Q: What does r2SCAN+rVV10 with HSE06 band edges give for InP (111)A covered by CaZn2As2 (0001), fit 2?
A: The VBO (CaZn2As2 − InP) is 0.781 eV and the CBO (CaZn2As2 − InP) is 0.613 eV.

Task: estimate the r2SCAN+rVV10 with HSE06 band edges result for hexagonal MoTe2 (0001) covered by CdZnTe2 (100) [zincblende (110)], fit 2.
Answer: VBO (CdZnTe2 − MoTe2) -0.0729 eV and CBO (CdZnTe2 − MoTe2) 0.248 eV